Task: estimate the r²SCAN result for HfAuGa (P-6m2).
Answer: bulk modulus 146 GPa

Q: What does r²SCAN give for Fe$_{13}$Co$_3$(001) surface (P4/mmm)?
A: The surface energy is 2.64 J/m².

Task: estimate the r2SCAN+U result for MnSiF$_6$ (R-3).
Answer: volume 11.9 Å³ per atom

Q: What does r2SCAN with spin-orbit coupling, self-consistent give for YMn2Ge2 (#139)?
A: The self-consistent anisotropy constant K in r2SCAN is 0.60 MJ/m³ and the self-consistent anisotropy energy per magnetic atom in r2SCAN is 0.171 meV.

Task: estimate the r2SCAN+U+rVV10 result for Ra$_2$Cu$_2$O$_5$ (Pna2$_1$).
Answer: calculated least direct gap 1.40 eV

Task: estimate the r2SCAN+rVV10 result for ScSbTe$_3$ (R3m).
Answer: shear modulus 21 GPa and Young's modulus 53 GPa

Q: What does r²SCAN give for ordered Hf$_{0.25}$Ti$_{0.75}$C (Pm-3m)?
A: The magnetic moment is 0.00 μB per atom.

Task: estimate the HSE result for InGeSe (R-3m).
Answer: calculated least direct gap 0.69 eV and calculated band gap with spin-orbit coupling 0.66 eV